{"formula": "ordered Sb₂S₀.₅Te₂.₅", "sg": "#6", "xc": "PBE+D3(BJ)", "E_f [eV/atom]": -0.1}
{"formula": "hafnium nitride", "sg": "#216", "expt.": "HfN (NaCl type, Fm-3m): formation enthalpy = -369.4 kJ/mol", "xc": "LDA", "E_f [eV/atom]": -1.8}
{"formula": "ordered Si₀.₅Ge₀.₅", "sg": "#119", "xc": "WC", "E_f [eV/atom]": 0.2}
{"formula": "In₂Al₃BN₆", "sg": "#156", "xc": "MACE-MPA-0 (machine-learned potential)", "E_f [eV/atom]": -0.6}
{"formula": "Pu2C3-type lanthanum sesquicarbide", "xc": "r2SCAN", "E_f [eV/atom]": -0.4}
{"formula": "zirconium diselenide", "sg": "#164", "xc": "PBE+D3(BJ)", "E_f [eV/atom]": -1.3}
{"formula": "W₃MoS₇Se", "sg": "#156", "xc": "SevenNet-0 (machine-learned potential)", "remark": "doubtful: it includes the strain energy of another functional's geometry", "E_f [eV/atom]": -0.8}
{"formula": "ordered Sc₀.₈In₀.₂N", "sg": "#71", "xc": "r²SCAN+rVV10", "E_f [eV/atom]": -1.8}